Calculated properties

the aqueous oxidation of the Si-Si bond of Si(SiH3)2(OH)-SiH3 (a cluster model of silicon) by H2O2, 2 further explicit waters, etchant at 1 mol/L, multistep oxidation | PBE0-D3(BJ)/SMD//B3LYP-D4 (remark: this method missed its lab check) | Gibbs free energy of the reactant complex relative to the separated reactants at 25 °C: 14.8 kJ/mol | relative Gibbs energy of the intermediate adduct (25 °C, separated reactants taken as zero): 87.2 kJ/mol | second transition-state free energy at 25 °C for silicon–oxygen bond formation with hydrogen transfer and cleavage of the Si–Si and O–O bonds, referenced to infinitely separated reactants: 95.8 kJ/mol | product-complex free energy at 25 °C, referenced to the free reactants: -483.5 kJ/mol
H3PO4 attack on a Ga(OH)2(H2O)-NH2 cluster representing GaN with Ga–N bond rupture in aqueous medium, pathway with the entering group first bound to the metal, at 1 M etchant with 3 more explicit waters | ωB97M-V/C-PCM//B3LYP-D4 (remark: this method missed its lab check; includes the metal's uptake of water; the metal may hold too few waters) | Gibbs free energy of the reactant complex relative to the separated reactants at 25 °C: 4.6 kJ/mol | G(TS1) − ΣG(isolated reactants) at 25 °C (Ga–O bond formation and 2 H transfers): 18.2 kJ/mol | Gibbs free energy of the intermediate (bond intact, new non-water ligand on the metal) relative to the separated reactants at 25 °C: -33.6 kJ/mol | Gibbs free energy of TS2 (Ga–N bond cleavage) relative to the separated reactants at 25 °C: 26.0 kJ/mol | product-complex free energy at 25 °C, referenced to the free reactants: -40.8 kJ/mol
the aqueous cleavage of the Si-Si bond of SiH-Si under the dimer of a nine-atom cage cut from Si(100) and capped with H (a cluster model of silicon) by F⁻, 3 further explicit waters, etchant at 1 mol/L, direct path with no adduct | LC-ωPBE-D3(BJ)/SMD//B3LYP-D4 (remark: this method missed its lab check) | Gibbs free energy of the reactant complex relative to the separated reactants at 25 °C: 31.6 kJ/mol | ΔG‡ of the first step (concerted Si–F formation and Si–Si cleavage) measured from the separated reactants at 25 °C: 126.6 kJ/mol | Gibbs free energy of the intermediate (bond cleaved, new group on the central atom) relative to the separated reactants at 25 °C: 108.7 kJ/mol | relative Gibbs energy of TS2 (hydrogen transfer, 25 °C, separated reactants as zero): 138.9 kJ/mol | product-complex free energy at 25 °C, referenced to the free reactants: 4.8 kJ/mol
Ge(SiH3)2(OH)-SiH3 + HO2⁻ reaction in aqueous solution (Ge–Si bond oxidation, SiGe cluster model), 1 M etchant, +3 explicit H2O, multi-step oxidation | ωB97M-V/C-PCM//B3LYP-D4 (remark: this method missed its lab check) | Gibbs free energy of the reactant complex relative to the separated reactants at 25 °C: 5.4 kJ/mol | relative Gibbs energy of TS1 (Si-O formation, 25 °C, separated reactants taken as zero): 25.8 kJ/mol | G(INT1) − G(separated reactants) at 25 °C with the bond intact: -6.2 kJ/mol | Gibbs free energy of TS2 (Ge–Si bond cleavage) relative to the separated reactants at 25 °C: 5.9 kJ/mol | free energy of INT2 (bond broken, no replacement group bound) with respect to the isolated reactants at 25 °C: -22.8 kJ/mol | Gibbs energy of the third transition state relative to the separated reactants (Ge-O forms and O-O breaks, 25 °C): 18.0 kJ/mol
Si–O bond scission in aqueous Si(OSiH3)2(OH)-OSiH3, a molecular model of SiO2, by H2O with the aid of H3PO4, 3 additional explicit water molecules, 1 M etchant, associative mechanism | r²SCAN-D4/SMD//B3LYP-D4 (remark: this method missed its lab check) | Gibbs free energy of the reactant complex relative to the separated reactants at 25 °C: 25.6 kJ/mol | relative Gibbs energy of TS1 (Si-O formation, 25 °C, separated reactants taken as zero): 54.7 kJ/mol | relative Gibbs energy of the intermediate adduct (25 °C, separated reactants taken as zero): 53.0 kJ/mol | Gibbs free energy ΔG at 25 °C of the second transition state, involving cleavage of the Si–O bond and 2 hydrogen transfers, referenced to infinitely separated reactants: 57.1 kJ/mol | product-complex free energy at 25 °C, referenced to the free reactants: 17.5 kJ/mol
Si-O bond breaking by aqueous H3PO4 etchant in a Si(OH)3-OB(OH)2 cluster model of BSG (borosilicate glass), 3 additional explicit water molecules, 1 M etchant, associative mechanism | r²SCAN-D4/SMD//B3LYP-D4 (remark: this method missed its lab check) | Gibbs free energy of the reactant complex relative to the separated reactants at 25 °C: -2.6 kJ/mol | relative Gibbs energy of TS1 (Si-O formation, 25 °C, separated reactants taken as zero): 38.7 kJ/mol | relative Gibbs energy of the intermediate adduct (25 °C, separated reactants taken as zero): 31.5 kJ/mol | Gibbs energy of the Si–O cleavage/H-transfer transition state TS2 at 25 °C relative to the reactants at infinite separation: 51.1 kJ/mol | product-complex free energy at 25 °C, referenced to the free reactants: 9.3 kJ/mol
Ge(GeH3)(OH)2-H + H2O2 reaction (Ge–H oxidation, aqueous, Ge cluster model), one-step oxidation, [etchant] = 1 M, 3 extra explicit H2O | r²SCAN-D4/SMD//B3LYP-D4 (remark: this method missed its lab check) | Gibbs free energy of the reactant complex relative to the separated reactants at 25 °C: 10.7 kJ/mol | G(TS) − G(separated reactants) at 25 °C for the step that forms Ge–O and H–O, breaks Ge–H and O–O and transfers 4 H: 82.2 kJ/mol | product-complex free energy at 25 °C, referenced to the free reactants: -365.5 kJ/mol
Si–O bond-breaking reaction of the SiO2 model cluster Si(OSiH3)3-OH with HF and AcOH in water, associative mechanism, 3 additional explicit waters, preformed etchant complex at 1 mol/L | r²SCAN-D4/SMD//B3LYP-D4 (remark: this method missed its lab check) | Gibbs free energy of the reactant complex relative to the separated reactants at 25 °C: 21.4 kJ/mol | relative Gibbs energy of TS1 (Si-F bond forming and H transfer, 25 °C, separated reactants taken as zero): 45.1 kJ/mol | relative Gibbs energy of intermediate 1 (adduct, 25 °C, separated reactants = 0): 33.7 kJ/mol | ΔG of the second intermediate vs. separated reactants (adduct, 25 °C): 23.6 kJ/mol | free energy at 25 °C of the third activated complex (cleavage of the Si-O bond) with the separated reactants taken as zero: 33.7 kJ/mol | product-complex free energy at 25 °C, referenced to the free reactants: 8.5 kJ/mol
aqueous cleavage of the P-O bond of PO(OH)2-OPO(OH)2 (a cluster model of phosphosilicate glass) by HF with H3O⁺, associative mechanism, 3 additional explicit waters, preformed etchant complex at 1 mol/L | ωB97M-V/SMD//B3LYP-D4 (remark: this method missed its lab check) | Gibbs free energy of the reactant complex relative to the separated reactants at 25 °C: -15.4 kJ/mol | G(TS1) − ΣG(isolated reactants) at 25 °C (P–F bond formation and 3 H transfers): 61.8 kJ/mol | relative Gibbs energy of intermediate 1 (adduct, 25 °C, separated reactants = 0): 48.8 kJ/mol | ΔG of the second intermediate vs. separated reactants (adduct, 25 °C): 18.8 kJ/mol | Gibbs free energy of TS3 (P-O bond cleavage and H transfer) relative to the separated reactants at 25 °C: 28.3 kJ/mol | product-complex free energy at 25 °C, referenced to the free reactants: -32.2 kJ/mol
Si–Cl bond-breaking reaction in water between NH3 and the Si(SiH3)3–Cl cluster model of halogen-etched Si, 3 additional explicit water molecules, 1 M etchant, associative mechanism | ωB97M-V/SMD//B3LYP-D4 (remark: this method missed its lab check) | Gibbs free energy of the reactant complex relative to the separated reactants at 25 °C: 23.9 kJ/mol | relative Gibbs energy of TS1 (Si-N formation, 25 °C, separated reactants taken as zero): 37.1 kJ/mol | relative Gibbs energy of the intermediate adduct (25 °C, separated reactants taken as zero): 2.2 kJ/mol
the aqueous cleavage of the Si-Si bond of Si(SiH3)(PH2)(OH)-SiH3 (a cluster model of silicon with phosphorus) by water, 3 further explicit waters, in pure water, associative path | ωB97M-V/C-PCM//B3LYP-D4 (remark: this method missed its lab check) | Gibbs free energy of the reactant complex relative to the separated reactants at 25 °C: 16.3 kJ/mol | relative Gibbs energy of the intermediate adduct (25 °C, separated reactants taken as zero): 105.6 kJ/mol | Gibbs free energy of TS2 (Si–Si cleavage with 2 H transfers) relative to the separated reactants at 25 °C: 117.7 kJ/mol | product-complex free energy at 25 °C, referenced to the free reactants: -79.0 kJ/mol
wet-chemical oxidation of silicon by an aqueous NH3/H2O2 mixture as modeled at the Si-Si bond of the SiH2(SiH3)-SiH3 cluster, 3 more explicit waters, c(etchant) = 1 mol/L, etchant preassembled, oxidation in multiple steps | DLPNO-CCSD(T)/CBS//B3LYP-D4 plus ωB97M-V/SMD solvation (remark: this method missed its lab check) | Gibbs free energy of the reactant complex relative to the separated reactants at 25 °C: 30.2 kJ/mol | relative Gibbs energy of TS1 (Si-O bond forming and H transfer, 25 °C, separated reactants taken as zero): 71.5 kJ/mol | relative Gibbs energy of the intermediate adduct (25 °C, separated reactants taken as zero): 65.4 kJ/mol | free energy of the second transition state (formation of the Si-O bond with cleavage of the Si-Si and O-O bonds) with respect to the isolated reactants at 25 °C: 85.4 kJ/mol | product-complex free energy at 25 °C, referenced to the free reactants: -465.1 kJ/mol
Si-N bond-breaking reaction in wet etching of silicon nitride by aqueous H3PO4 plus H3O⁺ (cluster model Si(NH2)3-N(SiH3)2), associative mechanism, 3 additional explicit waters, preformed etchant complex at 1 mol/L | LC-ωPBE-D3(BJ)/SMD//B3LYP-D4 (remark: this method missed its lab check) | Gibbs free energy of the reactant complex relative to the separated reactants at 25 °C: -42.2 kJ/mol | relative Gibbs energy of TS1 (Si-O formation, 25 °C, separated reactants taken as zero): -26.5 kJ/mol | relative Gibbs energy of intermediate 1 (adduct, 25 °C, separated reactants = 0): -109.3 kJ/mol | ΔG of the second intermediate vs. separated reactants (adduct, 25 °C): -91.4 kJ/mol | Gibbs energy ΔG of transition state 3 (silicon–oxygen bond formation) at 25 °C with respect to the reactants at infinite separation: -84.6 kJ/mol | Int3 adduct free energy vs. free reactants (25 °C): -128.7 kJ/mol
aqueous oxidation of the Si-Si bond of Si(OH)-Si at a corner of a ten-atom cage cut from silicon and capped with H, as on a (111) face (a cluster model of silicon) by H2O2, 1 M etchant, +3 explicit H2O, multi-step oxidation | ωB97M-V/C-PCM//B3LYP-D4 (remark: this method missed its lab check) | Gibbs free energy of the reactant complex relative to the separated reactants at 25 °C: 21.0 kJ/mol | relative Gibbs energy of intermediate 1 (adduct, 25 °C, separated reactants = 0): 86.4 kJ/mol | relative Gibbs energy of TS2 (hydrogen transfer, 25 °C, separated reactants as zero): 100.2 kJ/mol | ΔG of the second intermediate vs. separated reactants (adduct, 25 °C): 72.3 kJ/mol | Gibbs energy of the third transition state relative to the separated reactants (Si-O forms, Si-Si breaks, O-O breaks and 2 H transfers, 25 °C): 91.8 kJ/mol | product-complex free energy at 25 °C, referenced to the free reactants: -486.3 kJ/mol
the aqueous oxidation of the Si-H bond of Si(SiH3)3-H (a cluster model of silicon) by peracetic acid with HF, 3 further explicit waters, etchant at 1 mol/L, its parts already together, one-step oxidation | ωB97M-V/SMD//B3LYP-D4 (remark: this method missed its lab check) | Gibbs free energy of the reactant complex relative to the separated reactants at 25 °C: 21.1 kJ/mol | product-complex free energy at 25 °C, referenced to the free reactants: -374.0 kJ/mol
SiH2(GeH3)-GeH3 + ClO⁻ reaction in aqueous solution (Si–Ge bond oxidation, SiGe cluster model), 1 M etchant, +3 explicit H2O, multi-step oxidation | ωB97M-V/SMD//B3LYP-D4 (remark: this method missed its lab check) | Gibbs free energy of the reactant complex relative to the separated reactants at 25 °C: 31.0 kJ/mol | relative Gibbs energy of TS1 (Si-O formation, 25 °C, separated reactants taken as zero): 47.6 kJ/mol | relative Gibbs energy of the intermediate adduct (25 °C, separated reactants taken as zero): 42.2 kJ/mol | Gibbs energy of the second transition state relative to the separated reactants (Ge-O forms, Si-Ge breaks and O-Cl breaks, 25 °C): 60.3 kJ/mol | product-complex free energy at 25 °C, referenced to the free reactants: -375.4 kJ/mol
SiH2(OSiH3)–OSiH3 + HF/H3O⁺ reaction in water (Si–O cleavage, cluster model of hydrogen silsesquioxane), associative mechanism, 3 additional explicit waters, preformed etchant complex at 1 mol/L | ωB97M-V/SMD//B3LYP-D4 (remark: this method missed its lab check) | Gibbs free energy of the reactant complex relative to the separated reactants at 25 °C: 39.1 kJ/mol | G(TS1) − ΣG(isolated reactants) at 25 °C (Si–F bond formation and 2 H transfers): 65.6 kJ/mol | relative Gibbs energy of intermediate 1 (adduct, 25 °C, separated reactants = 0): 58.3 kJ/mol | ΔG of the second intermediate vs. separated reactants (adduct, 25 °C): 35.5 kJ/mol | ΔG of TS3 vs. separated reactants (Si-O bond breaking, 3 H transfers, 25 °C): 63.2 kJ/mol | product-complex free energy at 25 °C, referenced to the free reactants: 20.9 kJ/mol
Si–Si bond oxidation in Si(OH)3-SiH3 (Si cluster model) by aqueous HO2⁻, 1 M etchant, +3 explicit H2O, multi-step oxidation | ωB97M-V/SMD//B3LYP-D4 (remark: this method missed its lab check) | Gibbs free energy of the reactant complex relative to the separated reactants at 25 °C: -9.8 kJ/mol | relative Gibbs energy of TS1 (Si-O formation, 25 °C, separated reactants taken as zero): 13.4 kJ/mol | relative Gibbs energy of the intermediate adduct (25 °C, separated reactants taken as zero): -0.4 kJ/mol | second transition-state free energy at 25 °C for silicon–oxygen bond formation with hydrogen transfer and cleavage of the Si–Si and O–O bonds, referenced to infinitely separated reactants: 21.1 kJ/mol | product-complex free energy at 25 °C, referenced to the free reactants: -561.1 kJ/mol
the aqueous cleavage of the Si-H bond of Si(SiH3)3-H (a cluster model of silicon) by acid hydrolysis with H3O⁺, 3 further explicit waters, etchant at 1 mol/L, direct path with no adduct | r²SCAN-D4/SMD//B3LYP-D4 (remark: this method missed its lab check; probably too high, as the hydronium must stay beside the bond) | Gibbs free energy of the reactant complex relative to the separated reactants at 25 °C: 36.1 kJ/mol | ΔG_TS relative to the free reactants at 25 °C (Si–O formed, Si–H broken, 3 H transferred): 125.3 kJ/mol | product-complex free energy at 25 °C, referenced to the free reactants: 2.0 kJ/mol
aqueous cleavage of the Si-O bond of Si(OH)3-OGe(OH)3 (a cluster model of SiGe's oxide) by water (helped by H3PO4), 3 additional explicit water molecules, 1 M etchant, associative mechanism | LC-ωPBE-D3(BJ)/SMD//B3LYP-D4 (remark: this method missed its lab check) | Gibbs free energy of the reactant complex relative to the separated reactants at 25 °C: 16.6 kJ/mol | relative Gibbs energy of intermediate 1 (adduct, 25 °C, separated reactants = 0): 61.7 kJ/mol | relative Gibbs energy of TS2 (2 H transfers, 25 °C, separated reactants = 0): 67.7 kJ/mol | ΔG of the second intermediate vs. separated reactants (adduct, 25 °C): 65.5 kJ/mol | TS3 free energy referenced to the free reactants (H transfer, 25 °C): 65.0 kJ/mol | Int3 adduct free energy vs. free reactants (25 °C): 64.1 kJ/mol
the aqueous cleavage of the Si-O bond of Si(OH)F2-OSiH3 (a cluster model of SiO2) by water, 3 further explicit waters, in pure water, associative path | LC-ωPBE-D3(BJ)/SMD//B3LYP-D4 (remark: this method missed its lab check) | Gibbs free energy of the reactant complex relative to the separated reactants at 25 °C: 11.2 kJ/mol | relative Gibbs energy of TS1 (Si-O formation, 25 °C, separated reactants taken as zero): 29.9 kJ/mol | relative Gibbs energy of intermediate 1 (adduct, 25 °C, separated reactants = 0): 16.0 kJ/mol | ΔG of the second intermediate vs. separated reactants (adduct, 25 °C): 30.5 kJ/mol | TS3 free energy referenced to the free reactants (H transfer, 25 °C): 34.7 kJ/mol | Int3 adduct free energy vs. free reactants (25 °C): 35.6 kJ/mol
H3O⁺-assisted cleavage of the Si-Si bond in the silicon model cluster Si(SiH3)F2-SiH3 by HF in water, associative mechanism, 3 additional explicit waters, preformed etchant complex at 1 mol/L | ωB97M-V/C-PCM//B3LYP-D4 (remark: this method missed its lab check) | Gibbs free energy of the reactant complex relative to the separated reactants at 25 °C: 36.9 kJ/mol | relative Gibbs energy of TS1 (Si-F bond forming and H transfer, 25 °C, separated reactants taken as zero): 61.2 kJ/mol | relative Gibbs energy of the intermediate adduct (25 °C, separated reactants taken as zero): 62.9 kJ/mol | ΔG‡ measured from the separated reactants at 25 °C (TS2: Si–Si scission and H transfer): 141.4 kJ/mol | product-complex free energy at 25 °C, referenced to the free reactants: -97.5 kJ/mol
cleavage of the Si-N bond in Si(NH2)2F-NHSiH3 (a Si3N4 model cluster) by aqueous F⁻, 6 additional explicit water molecules, 1 M etchant, associative mechanism | ωB97M-V/C-PCM//B3LYP-D4 (remark: this method missed its lab check) | Gibbs free energy of the reactant complex relative to the separated reactants at 25 °C: 20.6 kJ/mol | relative Gibbs energy of TS1 (Si-O formation, 25 °C, separated reactants taken as zero): 49.2 kJ/mol | relative Gibbs energy of intermediate 1 (adduct, 25 °C, separated reactants = 0): 42.1 kJ/mol | relative Gibbs energy of TS2 (2 H transfers, 25 °C, separated reactants = 0): 60.0 kJ/mol | ΔG of the second intermediate vs. separated reactants (adduct, 25 °C): 49.9 kJ/mol | TS3 free energy referenced to the free reactants (H transfer, 25 °C): 55.0 kJ/mol
GeH(GeH3)2-H + H2SO5 reaction (Ge–H oxidation, aqueous, Ge cluster model), one-step oxidation by 1 molar preassociated etchant with 3 added explicit waters | ωB97M-V/SMD//B3LYP-D4 (remark: this method missed its lab check) | Gibbs free energy of the reactant complex relative to the separated reactants at 25 °C: 25.9 kJ/mol | product-complex free energy at 25 °C, referenced to the free reactants: -368.3 kJ/mol